GGA-PBEsol gives Ta3Nb3CN5 (Cm) ((001)-plane biaxial strain: +1.6%) a d_max from N to its first coordination shell of 2.249 Å and a (001) out-of-plane strain of -1.030 %.

GGA-PBE predicts that YIn3N4 (Cmmm) ((100)-plane biaxial strain: -0.75%) has a d_max from N to its first coordination shell of 2.396 Å and a (100) out-of-plane strain of 0.508 %.

GGA-PBEsol predicts that orthorhombic magnesium germanium nitride ((001)-plane biaxial strain: +1.5%) has a d_max from N to its first coordination shell of 2.127 Å and a (001) out-of-plane strain of -0.989 %.

r²SCAN predicts that HfZr2TiN4 (P2/m) (+1.2% biaxial strain in the (001) plane) has a d_max from N to its first coordination shell of 2.299 Å and a (001) out-of-plane strain of -1.004 %.

GGA-PBEsol predicts that HfZr3TiN5 (Cm) (-2.4% [001] uniaxial strain) has a d_max from N to its first coordination shell of 2.318 Å and an average transverse strain of 0.736 %.

GGA-PBEsol predicts that Mn2Co2N (Cmmm) has a d_max from N to its first coordination shell of 1.915 Å.

GGA-PBE gives Ti2Nb3VN6 (Cm) ((001)-plane biaxial strain: -1%) a d_max from N to its first coordination shell of 2.273 Å and a (001) out-of-plane strain of 0.727 %.

LDA gives Nb2W3C2N3 (Pm) (+2% biaxial strain in the (010) plane) a d_max from N to its first coordination shell of 2.231 Å and a (010) out-of-plane strain of -0.803 %.

GGA-PBEsol predicts that GaB2N3 (Imm2) (+0.8% biaxial strain in the (001) plane) has a d_max from N to its first coordination shell of 1.641 Å and a (001) out-of-plane strain of -0.537 %.

GGA-PBEsol gives InGa5N6 (Cm) ((001)-plane biaxial strain: +1.5%) a d_max from N to its first coordination shell of 2.132 Å and a (001) out-of-plane strain of -1.208 %.

r²SCAN gives In3AlB2N6 (Cm) (at 5 GPa) a d_max from N to its first coordination shell of 1.852 Å and a relative volume change of -2.813 %.

GGA-PBEsol predicts that Sc4AlInN6 (C2/m) (-0.5% [010] uniaxial strain) has a d_max from N to its first coordination shell of 2.398 Å and an average transverse strain of 0.105 %.

rev-vdW-DF2 gives GaB3N3As (Cm) (at 4 GPa) a d_max from N to its first coordination shell of 1.575 Å and a relative volume change of -7.902 %.

GGA-PBEsol predicts that Ti6CN5 (P2/m) ((001)-plane biaxial strain: +2.4%) has a d_max from N to its first coordination shell of 2.157 Å and a (001) out-of-plane strain of -1.516 %.

GGA-PBEsol gives NaLi3H8N4 (C2) (at 3 GPa) a d_max from N to its first coordination shell of 1.032 Å and a relative volume change of -11.56 %.

GGA-PBEsol predicts that Li3FeN2 (Ibam) has a d_max from N to its first coordination shell of 2.138 Å.

r²SCAN gives Ca4HfN4 (P-1) ((100)-plane biaxial strain: +1%) a d_max from N to its first coordination shell of 2.082 Å and a (100) out-of-plane strain of -0.818 %.

GGA-PBEsol predicts that Zr2VN3 (C2/m) ((001)-plane biaxial strain: -1%) has a d_max from N to its first coordination shell of 2.359 Å and a (001) out-of-plane strain of 0.429 %.

GGA-PBEsol predicts that GeSn2N4 (P21/m) (-1% [001] uniaxial strain) has a d_max from N to its first coordination shell of 2.059 Å and an average transverse strain of 0.341 %.

LDA gives Y3In5N8 (Cmm2) ((001)-plane biaxial strain: +1.2%) a d_max from N to its first coordination shell of 2.443 Å and a (001) out-of-plane strain of -0.724 %.

GGA-PBE gives ordered Zr0.25Ti0.75N (C2/m) (+0.75% [001] uniaxial strain) a d_max from N to its first coordination shell of 2.256 Å and an average transverse strain of -0.190 %.

GGA-PBE predicts that Nb5C2N3 (Immm) has a d_max from N to its first coordination shell of 2.280 Å.

rev-vdW-DF2 predicts that Al3B5N8 (Imm2) (at 1.5 GPa) has a d_max from N to its first coordination shell of 1.627 Å and a relative volume change of -3.758 %.

GGA-PBE predicts that Zn2GeSiN4 (Pc) (-1.5% uniaxial strain along [001]) has a d_max from N to its first coordination shell of 2.072 Å and an average transverse strain of 0.409 %.